Computed values

Ca5MgTe6 [C2/m] by r2SCAN (remark: doubtful) -> mean electron mass 0.38 m_e
(10-10)-oriented Sc4RhPd2Au surface [R-3m], 4.0 Å thick layer by r2SCAN -> surface energy 1.49 J/m2
V4CrMn3 [P4/mmm] by r2SCAN -> lattice constant a 2.862 Å, lattice constant c 11.48 Å
La2Rh2Au [P4/mbm] by PBEsol+DMFT -> largest lasting moment of a d shell in the paramagnet 0.032 μB, largest instantaneous moment of a d shell 1.167 μB, mass enhancement of the quasiparticles 1.060
Pt5Zn [P4/mmm], (101) surface, 10.7 Å film by vdW-DF3-opt2 (remark: doubtful) -> density of states within about 0.2 eV of the Fermi level 1.198 states/eV per atom
Mg6RhIn2 [P31m], neutral indium vacancy defect (Vac(In)), 54-site supercell, all Δμ = 0 relative to the elemental phases by HSE06 (remark: doubtful: it includes the strain energy of another functional's geometry) -> defect formation energy 1.01 eV
(101)-oriented Zr4PtSi surface [P4/mcc], 8.3 Å thick layer by PBEsol -> density of states within about 0.2 eV of the Fermi level 1.032 states/eV per atom
Y3MnAlS7 [P63], P substituting for S (site 3 of 3), 1 in 14 by r2SCAN+rVV10 (remark: not the ground state) -> net spin moment of the cell 9 μB, largest spin moment on one atom 4.158 μB